First-principles data

gas-phase dissociative ionization e⁻ + AlCl(NMe2) → Al(NMe2) + Cl⁺ + 2 e⁻ by r2SCAN-D4//ωB97X-D3(BJ) (remark: not checked against measurements) => thermochemical onset at 0 K 16.66 eV
gaseous WO(NMe2), name: (dimethylamido)oxotungsten by ωB97M-V without VV10//ωB97X-D3(BJ) => total dipole moment 4.76 D
transition state of the gas-phase reaction Ru(C2H5)Cp(CO)2 + SiCl(OSiH3)3 → RuCpCl(CO)2 + Si(OSiH3)3(CH2CH3), singlet path, step 1 of 2; second reactant: a molecular model of a chloride; surface modeled: silica by ωB97X-D3(BJ) => scissile Ru–C bond distance 2.19 Å, Ru-C MBO (bond broken on reaction) 0.72, scissile Si–Cl bond distance 2.46 Å, Si-Cl MBO (bond broken on reaction) 0.56, Ru-Cl bond distance (bond that forms during the reaction) 4.05 Å, Mayer bond order (MBO) of the Ru–Cl bond created during the reaction 0.00
TS3 for Ge–O bond cleavage in GeF$_{3}$-OGe(OH)$_{3}$ (GeO$_{2}$ cluster model) by aqueous HF$_{2}$⁻, 3 further explicit waters, etchant at 1 mol/L, associative path; at this point: Ge-O breaks and 3 H transfers by B3LYP-D4/C-PCM => length of the Ge–O bond to the leaving group 3.040 Å, imaginary frequency magnitude 58 cm⁻¹
Cu$_{2}$O(100) with a bridging OH density of 5.6 nm⁻², as a model of the native oxide on Cu, full inhibitor layer of butanethiol (bound by BuSH + OH* → C4H9S* + H2O), 5.6 molecules per nm² in a 1.43 nm² surface cell by optB88-vdW//r2SCAN+rVV10 (remark: r2SCAN+rVV10 missed its lab check on layers' densities and losses) => mean reaction energy per molecule -1.36 eV, reaction energy of putting back the most weakly held molecule -1.58 eV
free pair of neutral sodium and bismuth atoms, lowest-energy state found, zero impact parameter, as a function of c.m. collision energy by scalar-relativistic PBE0 (remark: not checked against measurements; lacks spin-orbit coupling, which matters here) => closest-approach distance at 1 eV 2.174 Å, closest-approach distance at 3 eV 1.982 Å, closest-approach distance at 10 eV 1.651 Å, closest-approach distance at 30 eV 1.340 Å, closest-approach distance at 100 eV 1.046 Å
formation of [Sb(OH)$_{4}$]⁻ from [Sb(OH)$_{3}$] and H$_{2}$O in aqueous solution with release of H⁺ by ωB97M-V/SMD//B3LYP-D4 with no outer waters and a literature proton hydration energy (remark: this method missed its lab check; the method's mean absolute error on like measurements is 4.1 log units) => acidity constant pK_a at 25 °C 15.2, standard Gibbs free energy of reaction at 25 °C 86.7 kJ mol⁻¹
β-Ga$_{2}$O$_{3}$ (C2/m), Be-on-Ga substitution complexed with the H interstitial, charge 0, at a 4-fold site of Ga, Cs symmetry, local vibrational mode: the 2nd highest of 3, a bend or wag of H across its bond to O by PBEsol at r2SCAN's lattice => vibrational frequency in the harmonic approximation 932 cm⁻¹
dissociative electron capture by gaseous RuFCl2 to give RuCl2⁻ and atomic fluorine by ωB97M-V//ωB97X-D3(BJ) (remark: not checked against measurements) => thermochemical onset at 0 K 0.51 eV
the reaction Al(CH3)ClF* → Al(CH3)F* + Cl* on Al/Ir-terminated IrAl(110) by RPBE//rev-vdW-DF2 => reaction barrier measured from the adsorbed reactant 0.39 eV, E$_{TS}$ − E(gas-phase reactant) -0.76 eV
4H-SiC (P63mc), Mg on Si's site next to a vacancy of C, on the hexagonal site of Si and the quasi-cubic site of C, net spin 1 μB at charge +1 and 0 μB at charge 0 by HISS (remark: such values missed their lab check) => photoluminescence linewidth at 0 K for recombination of a conduction-band electron with the defect in charge state +1 0.46 eV
the gas-phase dissociation SiF2 → SiF + F by ωB97M-V//ωB97X-D3(BJ) (remark: not checked against measurements) => bond dissociation energy (BDE) at 0 K 6.67 eV
Ru(OH)F4* + H* -> RuF4* + H2O* on Ru (0001) by rev-vdW-DF2 (remark: the saddle is only one stage's, and another may be higher; DFT didn't follow the whole path) => Ru-O bond length in the transition state (breaking bond) 2.05 Å, TS O···H distance (bond formation) 1.28 Å, magnitude of the TS imaginary frequency with the slab atoms held fixed 1268 cm⁻¹, net Bader charge of the adsorbate at the transition state -1.19 e, ZPE correction to the forward barrier -0.10 eV
reaction SiI* + H* → HI* + Si* on Si-terminated tetragonal MoSi$_{2}$(112) by rev-vdW-DF2 (remark: not checked against measurements; the surface itself rearranges) => reaction energy with each species adsorbed separately 1.23 eV
cleavage of the Hf(OH)$_{2}$–OH bond in gas-phase Hf(OH)$_{3}$ by r2SCAN-D4//ωB97X-D3(BJ) (remark: not checked against measurements) => bond dissociation energy (BDE) at 0 K 5.86 eV
clean (111) surface of aluminum, Mo atom (in Cl2MoO2; bonded to 2 Cl and 2 O, and to 3 Al of the surface) of reacted MoO2Cl2 (split into ClMo (on Al), 2 × O (on Al) and Cl (on Al)), surface concentration Γ = 0.91 nm⁻² by r2SCAN ΔSCF on r2SCAN+rVV10 geometries (remark: its lab check passed, but had no case like this; its calibration, in a metal, may not carry over; other products may be lower; less sure for a transition metal in a compound) => E$_{B}$(Mo 3d5/2) (E$_{F}$ = 0, calibrated to one experimental line) 227.54 eV